1. monoclinic hafnium oxide, La<sub>Hf</sub>–Lu<sub>Hf</sub>: HSE06 (remark: the host may rearrange around La_Hf–Lu_Hf(+2)) net spin moment (charge +2) 2 μB
2. beta-Si3N4 [P63/m], P on Si's site next to Si on N's site: HSE06 (remark: P_Si–Si_N(0) can rearrange into a lower defect; P_Si–Si_N can rearrange into a lower defect) net spin moment (charge 0) 0 μB
3. beta-gallium oxide, Zr<sub>Ga</sub>–H<sub>i</sub>: HSE06 net spin moment (charge +2) 0 μB, net spin moment (charge 0) 0 μB
4. zinc-blende silicon carbide, Al<sub>Si</sub>–H<sub>i</sub>: HSE06 net spin moment (charge 0) 0 μB
5. BN [F-43m], O on N's site next to a vacancy of N: HSE06 (remark: O_N–v_N can rearrange into a lower defect) net spin moment (charge +2) 0 μB, net spin moment (charge 0) 0 μB
6. zinc-blende Si<sub>0.5</sub>Ge<sub>0.5</sub>, As<sub>Si</sub>–B<sub>Ge</sub>, ordered alloy structure: HSE06 net spin moment (charge 0) 0 μB
7. wurtzite GaN [P63mc], Ca on Ga's site next to a vacancy of Ga: HSE06 (remark: the host may rearrange around Ca_Ga–v_Ga(-1); Ca_Ga–v_Ga can rearrange into a lower defect) net spin moment (charge -1) 1 μB
8. diamond cubic Si [Fd-3m], Se on Si's site next to a vacancy of Si: HSE06 net spin moment (charge +1) 1 μB, net spin moment (charge -1) 1 μB
9. α-quartz SiO2 [P3221], Hf on Si's site next to Zr on Si's site: HSE06 net spin moment (charge +1) 1 μB, net spin moment (charge 0) 0 μB, net spin moment (charge -1) 1 μB
10. 2H-tungsten disulfide [No. 194], Cl<sub>S</sub>–O<sub>S</sub>: HSE06 net spin moment (charge +1) 0 μB, net spin moment (charge 0) 1 μB
11. bixbyite In2O3 [Ia-3], Al on In's site next to Si on In's site: HSE06 (remark: the host may rearrange around Al_In–Si_In(+3)) net spin moment (charge +3) 2 μB
12. m-zirconia, Y<sub>Zr</sub>: HSE06 (remark: the host may rearrange around Y_Zr(+1)) net spin moment (charge +1) 2 μB